DFT results

crystal, system, method, remark, result
polar o-phase (Pca21) ZrO₂ (111) film with 8 layers of metal ions and vacuum on both sides, "polar axis [001], no adsorbates", r2SCAN+rVV10, not checked against measurements, energy of the crystal that it was cut from relative to the bulk monoclinic (P21/c) phase 34.8 meV per cation; vacuum level at the polarization's positive face minus that at its negative face -2.56 eV
unsupported 4-cation-layer Hf₀.₅Zr₀.₅O₂ (110) slab cleaved from the tetragonal P42/nmc phase, "alternating Hf/Zr planes, 2 F substituting for each of 2 O per 26 Å² per side, indexed to a 3.6 × 3.6 × 5.2 Å cell", r2SCAN+rVV10, not checked against measurements, energy of the crystal that it was cut from relative to the bulk monoclinic (P21/c) phase 94.9 meV per cation
polar o-phase (Pca21) HfO₂ (010) film with 3 layers of metal ions and vacuum on both sides, "polar axis [001], no adsorbates", HSE06 on r2SCAN+rVV10 geometries, not checked against measurements, energy of the crystal that it was cut from relative to the bulk monoclinic (P21/c) phase 72.4 meV per cation